Calculated properties

Compound & Symmetry & System & Method & Remark & Result \\
\hline
Mg2Cd2HgTe5 & Imm2 & (100) surface, 6.9 Å film & HSE06 & - & average nearest-neighbor distance 2.768 Å; distance between the top and bottom atomic planes of the slab 5.057 Å; separation of the closest pair of atoms 2.732 Å \\
tetragonal ScTi2Ga4 & I4/mmm & (101) facet, 12.5 Å thick film & r²SCAN & - & average nearest-neighbor distance 2.649 Å; distance between the top and bottom atomic planes of the slab 10.71 Å; separation of the closest pair of atoms 2.594 Å \\
orthorhombic LaBi2Sb2 & Cmcm & (001) facet, 4.7 Å thick film & GGA-PBEsol & - & average nearest-neighbor distance 3.115 Å; distance between the top and bottom atomic planes of the slab 2.306 Å; separation of the closest pair of atoms 3.098 Å \\
LaCu3P2 & C2/m & (100) surface, 19.8 Å film & GGA-PBEsol & - & average nearest-neighbor distance 2.417 Å; distance between the top and bottom atomic planes of the slab 18.22 Å; separation of the closest pair of atoms 2.227 Å \\
Y2SbTe & P4/mmm & (110) surface, 12.2 Å film & r²SCAN & - & average nearest-neighbor distance 3.018 Å; distance between the top and bottom atomic planes of the slab 9.621 Å; separation of the closest pair of atoms 2.940 Å \\
tetragonal Ti2Ni & I4/mcm & (100) facet, 11.9 Å thick film & r²SCAN & - & average nearest-neighbor distance 2.485 Å; distance between the top and bottom atomic planes of the slab 10.47 Å; separation of the closest pair of atoms 2.396 Å \\
tetragonal Ti2CrCo & P4/mmm & (110) facet, 6.3 Å thick film & r²SCAN & doubtful & average nearest-neighbor distance 2.525 Å; distance between the top and bottom atomic planes of the slab 4.338 Å; separation of the closest pair of atoms 2.426 Å \\
MnBiSe2Br & - & (001) film, approximately 13 Å thick, with As on the outermost Bi sites & GGA-PBEsol & - & average nearest-neighbor distance 2.569 Å; distance between the outermost atomic planes 10.68 Å; nearest-neighbour separation between a substitutional atom and the host film 2.362 Å \\
NiHfAs2 & - & (001) film, film thickness ~13 Å, plane indexed on the ordered lattice, Bi replacing the outermost As atoms & GGA-PBEsol & - & average nearest-neighbor distance 2.484 Å; distance between the outermost atomic planes 12.72 Å; nearest-neighbour separation between a substitutional atom and the host film 2.696 Å \\
orthorhombic ordered InP0.5As0.5 & Pmn2_1 & (010) facet, 17.0 Å thick film & HSE06 & - & average nearest-neighbor distance 2.578 Å; distance between the top and bottom atomic planes of the slab 15.34 Å; separation of the closest pair of atoms 2.554 Å \\
cubic TaOsSb & F-43m & (110) facet, 10.9 Å thick film & r²SCAN & - & average nearest-neighbor distance 2.606 Å; distance between the top and bottom atomic planes of the slab 9.231 Å; separation of the closest pair of atoms 2.499 Å \\
tetragonal Y2Ag2Sn & P4/mbm & (100) facet, 15.2 Å thick film & r²SCAN & - & average nearest-neighbor distance 2.901 Å; distance between the top and bottom atomic planes of the slab 13.93 Å; separation of the closest pair of atoms 2.764 Å \\
orthorhombic Ag3TeSe4 & Pmn2_1 & (110) facet, 11.0 Å thick film & r²SCAN & - & average nearest-neighbor distance 2.542 Å; distance between the top and bottom atomic planes of the slab 10.18 Å; separation of the closest pair of atoms 2.429 Å \\
tetragonal Sr2Sb2Te & I4/mmm & (101) facet, 16.6 Å thick film & r²SCAN & - & average nearest-neighbor distance 3.174 Å; distance between the top and bottom atomic planes of the slab 15.39 Å; separation of the closest pair of atoms 2.913 Å \\
Hf2AlN & R-3m & (11-20) surface, 4.7 Å film & r²SCAN & - & average nearest-neighbor distance 2.304 Å; distance between the top and bottom atomic planes of the slab 3.103 Å; separation of the closest pair of atoms 2.082 Å \\
Fe6SiGe2 & P-62m & (10-10) surface, 16.7 Å film & GGA-PBEsol & - & average nearest-neighbor distance 2.350 Å; distance between the top and bottom atomic planes of the slab 15.34 Å; separation of the closest pair of atoms 2.253 Å \\
Ta6Ru5Rh & - & (100) film, ~12 Å slab cut parallel to {110} of the tetragonal parent structure, with Co occupying the outermost Ru sites & GGA-PBEsol & - & average nearest-neighbor distance 2.543 Å; distance between the outermost atomic planes 10.37 Å; nearest-neighbour separation between a substitutional atom and the host film 2.383 Å \\
tetragonal Mg4ScSe5 & I4/mmm & (001) facet, 13.7 Å thick film & r²SCAN & - & average nearest-neighbor distance 2.698 Å; distance between the top and bottom atomic planes of the slab 11.26 Å; separation of the closest pair of atoms 2.647 Å \\
rhombohedral BaSrPBr & R3m & (11-20) facet, 6.8 Å thick film & HSE06 & - & average nearest-neighbor distance 3.001 Å; distance between the top and bottom atomic planes of the slab 4.605 Å; separation of the closest pair of atoms 2.875 Å \\
Sc4PdZnGa2 & - & (11-20) film, ~9 Å slab cut parallel to {110} of the cubic parent structure, with In occupying the outermost Ga sites & GGA-PBEsol & - & average nearest-neighbor distance 2.769 Å; distance between the outermost atomic planes 7.312 Å; nearest-neighbour separation between a substitutional atom and the host film 2.893 Å \\
monoclinic ordered RuGe0.5Si0.5 & P2_1 & (001) facet, 9.5 Å thick film & r²SCAN & - & average nearest-neighbor distance 2.398 Å; distance between the top and bottom atomic planes of the slab 8.644 Å; separation of the closest pair of atoms 2.324 Å \\
Mg4PdAl & - & (100) film, approximately 10 Å thick, with Cd on the outermost Mg sites & GGA-PBEsol & - & average nearest-neighbor distance 2.702 Å; distance between the outermost atomic planes 8.247 Å; nearest-neighbour separation between a substitutional atom and the host film 2.771 Å \\
orthorhombic MnFe2Ni3 & Amm2 & (110) facet, 4.9 Å thick film & GGA-PBEsol & - & average nearest-neighbor distance 2.379 Å; distance between the top and bottom atomic planes of the slab 3.774 Å; separation of the closest pair of atoms 2.308 Å \\
cubic PtGeTe & P2_13 & (001) facet, 9.4 Å thick film & r²SCAN & - & average nearest-neighbor distance 2.501 Å; distance between the top and bottom atomic planes of the slab 7.970 Å; separation of the closest pair of atoms 2.382 Å \\
Ba2PtPd & - & (100) film, film thickness ~11 Å, plane indexed on the ordered lattice, Ni replacing the outermost Pd atoms & GGA-PBEsol & - & average nearest-neighbor distance 2.766 Å; distance between the outermost atomic planes 9.274 Å; nearest-neighbour separation between a substitutional atom and the host film 2.424 Å \\
rhombohedral Hf6NO & R-3 & (11-20) facet, 11.0 Å thick film & r²SCAN & - & average nearest-neighbor distance 2.201 Å; distance between the top and bottom atomic planes of the slab 9.798 Å; separation of the closest pair of atoms 2.090 Å \\
monoclinic PbCuF4 & C2/m & (100) facet, 11.7 Å thick film & GGA-PBEsol & - & average nearest-neighbor distance 1.977 Å; distance between the top and bottom atomic planes of the slab 10.41 Å; separation of the closest pair of atoms 1.876 Å \\
cubic KVCl6 & F-43m & (110) facet, 13.6 Å thick film & HSE06 & - & average nearest-neighbor distance 2.365 Å; distance between the top and bottom atomic planes of the slab 14.05 Å; separation of the closest pair of atoms 2.170 Å \\
CaCuBi & - & (110) film, approximately 9 Å thick, with Sr on the outermost Ca sites & GGA-PBEsol & - & average nearest-neighbor distance 2.786 Å; distance between the outermost atomic planes 7.533 Å; nearest-neighbour separation between a substitutional atom and the host film 2.968 Å \\
orthorhombic Ba2HfOS3 & Immm & (010) facet, 12.4 Å thick film & HSE06 & - & average nearest-neighbor distance 2.581 Å; distance between the top and bottom atomic planes of the slab 10.36 Å; separation of the closest pair of atoms 2.065 Å \\
rhombohedral MgHfAs2 & R3m & (11-20) facet, 9.5 Å thick film & r²SCAN & - & average nearest-neighbor distance 2.631 Å; distance between the top and bottom atomic planes of the slab 8.177 Å; separation of the closest pair of atoms 2.557 Å \\
tetragonal Ti2NiAl & I4/mmm & (100) facet, 10.3 Å thick film & r²SCAN & - & average nearest-neighbor distance 2.534 Å; distance between the top and bottom atomic planes of the slab 8.216 Å; separation of the closest pair of atoms 2.399 Å \\